Formula; Space group; System; Functional; Remark; Result
Sc2Mn2O7; Fd-3m; substitutional bismuth on the manganese site, 1 in every 8 substituted; r²SCAN; -; "net spin magnetization integrated over the cell 20 Bohr magnetons; largest local spin magnetic moment μ_spin 2.716 Bohr magnetons"
zinc aluminum telluride (ZnAl2Te4); I-4; substitutional lead on the aluminum site (site 2 of 2), 1 in every 10 substituted; TASK; -; "net spin magnetization integrated over the cell 0.978 Bohr magnetons; largest local spin magnetic moment μ_spin 0.127 Bohr magnetons"
Cd3Hg3S4Se2; P3m1; substitutional phosphorus on the selenium site (next to 4 Cd), 1 in every 6 substituted; HSE06; doubtful; "net spin magnetization integrated over the cell 0.000 Bohr magnetons; largest local spin magnetic moment μ_spin 0.046 Bohr magnetons"
calcium monoaluminate (CaAl2O4); P2_1/m; substitutional phosphorus on the oxygen site (site 2 of 4), 12.5% P doping; r2SCAN+D4; doubtful: the moment doesn't fit the electron count, so bands are partly filled on this k-mesh; "net spin magnetization integrated over the cell 0.657 Bohr magnetons; largest local spin magnetic moment μ_spin 0.232 Bohr magnetons"
NaLaSe2; R-3m; neutral lanthanum-site vacancy, supercell of 52 atoms; PBEsol; -; "net spin magnetization integrated over the cell 3 Bohr magnetons; largest local spin magnetic moment μ_spin 0.296 Bohr magnetons"
LiScTi2O6; Pmc2_1; neutral titanium antisite on the scandium site, supercell of 40 atoms; PBEsol; -; "net spin magnetization integrated over the cell 1 Bohr magnetons; largest local spin magnetic moment μ_spin 0.443 Bohr magnetons"
Ra2LaOsO6; Fm-3m; neutral copper in an interstitial position, supercell of 30 atoms; r²SCAN; not the ground state; "net spin magnetization integrated over the cell 8 Bohr magnetons; largest local spin magnetic moment μ_spin 1.542 Bohr magnetons"
BeAg2SiTe4; I-4; substitutional iron on the silicon site, 1 in every 4 substituted; r2SCAN+rVV10; -; "net spin magnetization integrated over the cell 4 Bohr magnetons; largest local spin magnetic moment μ_spin 3.470 Bohr magnetons"
spinel ZnGa2O4; Fd-3m; Ir substituting for Zn, 1 in 4; BEEF-vdW; -; "net spin magnetization integrated over the cell 3 Bohr magnetons; largest local spin magnetic moment μ_spin 2.162 Bohr magnetons"
Ga7N2P3As2; P1; neutral N interstitial, 28-atom cell; r2SCAN+D3(BJ); -; "net spin magnetization integrated over the cell 1 Bohr magnetons; largest local spin magnetic moment μ_spin 0.159 Bohr magnetons"
In2Ga5Sb7; R3m; neutral Ga vacancy (site 4 of 5), 42-atom cell; LDA; doubtful: the moment doesn't fit the electron count, so bands are partly filled on this k-mesh; "net spin magnetization integrated over the cell 0.758 Bohr magnetons; largest local spin magnetic moment μ_spin 0.187 Bohr magnetons"
ordered BaSe1.5S0.5; P1; substitutional arsenic on the selenium site (site 2 of 3), 1 in every 18 substituted; r2SCAN+D4; -; "net spin magnetization integrated over the cell 1 Bohr magnetons; largest local spin magnetic moment μ_spin 0.281 Bohr magnetons"
Ra2LuSbO6; Fm-3m; neutral Lu interstitial, 30-atom cell; HSE06; doubtful; net spin magnetization integrated over the cell 1 Bohr magnetons
NaGaTe2; I-42d; substitutional bismuth on the tellurium site, 1 in every 16 substituted; r²SCAN; -; "net spin magnetization integrated over the cell 0.998 Bohr magnetons; largest local spin magnetic moment μ_spin 0.379 Bohr magnetons"
RbAuS2O8; P-1; neutral gold self-interstitial, supercell of 36 atoms; LDA; -; "net spin magnetization integrated over the cell 1 Bohr magnetons; largest local spin magnetic moment μ_spin 0.373 Bohr magnetons"
sodium yttrium oxide (NaYO2); C2/c; neutral sodium-site vacancy (site 2 of 2), supercell of 32 atoms; r²SCAN; -; "net spin magnetization integrated over the cell 1 Bohr magnetons; largest local spin magnetic moment μ_spin 0.187 Bohr magnetons"
Ba3SrNb2O9; P-3m1; As substituting for O (6-fold site), 1 in 18; optB88-vdW; doubtful; "net spin magnetization integrated over the cell 0.127 Bohr magnetons; largest local spin magnetic moment μ_spin 0.041 Bohr magnetons"
CuFeBr3I; P1; substitutional selenium on the bromine site (site 2 of 3), 1 in every 12 substituted; BEEF-vdW; doubtful; net spin magnetization integrated over the cell 1.002 Bohr magnetons
rhombohedral zinc orthogermanate; -; substitutional gallium on the germanium site, 1 in every 6 substituted; LDA; -; "net spin magnetization integrated over the cell 0.994 Bohr magnetons; largest local spin magnetic moment μ_spin 0.188 Bohr magnetons"
Cr4InGeC2; P-6m2; Al substituting for Ge, 1 in 4; MS0; doubtful: the cells may be in different spin or electronic states, so their differences needn't come from the stated change; net spin magnetization integrated over the cell 20.74 Bohr magnetons
Ruddlesden–Popper Sr3Ti2O7; I4/mmm; Ga substituting for Ti, 1 in 8; r²SCAN; doubtful: the moment doesn't fit the electron count, so bands are partly filled on this k-mesh; "net spin magnetization integrated over the cell 0.811 Bohr magnetons; largest local spin magnetic moment μ_spin 0.104 Bohr magnetons"
Hf2SnGeO8; Pmmm; substitutional nitrogen on the oxygen site (next to 1 Hf and 2 Sn), 1 in every 24 substituted; BLYP; -; "net spin magnetization integrated over the cell 1 Bohr magnetons; largest local spin magnetic moment μ_spin 0.559 Bohr magnetons"
PtN2; Pa-3; Mn substituting for Pt, 12.5% Mn; r²SCAN; -; "net spin magnetization integrated over the cell 3 Bohr magnetons; largest local spin magnetic moment μ_spin 3.043 Bohr magnetons"
Bi2S3O12; C2/c; substitutional bromine on the oxygen site (site 1 of 6), 1 in every 24 substituted; r²SCAN; -; "net spin magnetization integrated over the cell 1 Bohr magnetons; largest local spin magnetic moment μ_spin 0.336 Bohr magnetons"
Y3VO7; C222_1; neutral yttrium-site vacancy (6-fold site), supercell of 44 atoms; WC; -; "net spin magnetization integrated over the cell 3 Bohr magnetons; largest local spin magnetic moment μ_spin 0.623 Bohr magnetons"
LaOH; F-43m; neutral lithium in an interstitial position, supercell of 24 atoms; DD-RSH-CAM; doubtful; net spin magnetization integrated over the cell 1 Bohr magnetons
In2Ga2SeTe3; P3m1; substitutional cadmium on the indium site (site 1 of 2), 1 in every 8 substituted; vdW-DF-C09; doubtful; "net spin magnetization integrated over the cell 0.000 Bohr magnetons; largest local spin magnetic moment μ_spin 0.000 Bohr magnetons"
half-Heusler TiPtGe; F-43m; substitutional lanthanum on the titanium site, 1 in every 8 substituted; PBEsol; doubtful; "net spin magnetization integrated over the cell 0.296 Bohr magnetons; largest local spin magnetic moment μ_spin 0.023 Bohr magnetons"
GaPO2S2; P1; substitutional antimony on the sulfur site (site 1 of 2), 1 in every 12 substituted; PBEsol; -; "net spin magnetization integrated over the cell 1 Bohr magnetons; largest local spin magnetic moment μ_spin 0.302 Bohr magnetons"
BaMgF4; Cmcm; Au substituting for Mg, 1 in 4; mBJ; -; "net spin magnetization integrated over the cell 1 Bohr magnetons; largest local spin magnetic moment μ_spin 0.675 Bohr magnetons"
X1-lanthanum monosilicate; -; substitutional iron on the silicon site, 1 in every 4 substituted; PBEsol; -; "net spin magnetization integrated over the cell 4 Bohr magnetons; largest local spin magnetic moment μ_spin 2.706 Bohr magnetons"
CaTl2HgF6; P1; neutral fluorine-site vacancy (site 5 of 6), supercell of 30 atoms; PBEsol; -; "net spin magnetization integrated over the cell 1 Bohr magnetons; largest local spin magnetic moment μ_spin 0.236 Bohr magnetons"